First-principles data

cubic Dy2O3, N at the O position by hybrid DFT (HSE06) → distance from the N atom to its nearest neighbour, Dy (charge -1) 2.20 Å, displacement of the N atom from the lattice site (charge -1) 0.02 Å